DFT results

lead iodide, sheet, +1% equibiaxial in-plane strain | PBEsol | calculated smallest direct gap: 2.789 eV
InAl2N2As (space group P3m1) | TPSS | density of states within about 0.2 eV of the Fermi level: 0.131 states/eV per atom
cubic barium titanate (space group Pm-3m) | HSEsol | calculated smallest direct gap: 3.183 eV; vs experimental value: band gap 3.41 eV (thermal gap from high-temperature equilibrium conductivity (above 600 C), conductivity minimum vs PO2)
Ta (space group Im-3m) | PBE | density: 16.44 g/cm³ | mean distance to the nearest neighbour: 2.874 Å | lattice constant a: 3.319 Å | mean distance from the Ta site to its 8 nearest neighbours: 2.874 Å; vs experimental value: density 16.6 g/cm³ (at STP), a = 3.303 Å (body-centered cubic, 293 K)
sodium oxide (space group Pn-3m), in the Ag2O lattice | PBE0 | calculated smallest direct gap: 2.760 eV
Pd (space group Fm-3m) | PBEsol | bulk modulus: 206 GPa; vs experimental value: bulk modulus 180.8 GPa (298 K, isothermal)
Sn2SbVO6 (space group Pmm2) | revPBE (remark: doubtful: it includes the strain energy of another functional's geometry) | energy of formation: -1.29 eV/atom
ordered PbS0.5Se0.5 (space group P4/mmm), under uniaxial strain of +1% in the [001] direction | BLYP (remark: without LO-TO splitting) | top optical phonon: 86 cm-1
MnFe3N (space group P4/mmm) | r²SCAN | density of states within about 0.2 eV of the Fermi level: 0.715 states/eV per atom | spin polarisation near the Fermi level: -58.86 % | largest spin moment on one atom: 3.011 μB
CoNi3 (space group R-3m), biaxially strained by +1.5% in the (0001) plane | EAM (force field) | volume: 11.3 Å³/atom
SnGeSe2 (space group Pmn21), -0.75% biaxial strain in the (010) plane | LDA | volume: 23.0 Å³/atom
LuInGa2O6 (space group R3) | MACE-MPA-0 (machine-learned potential) | volume: 11.5 Å³/atom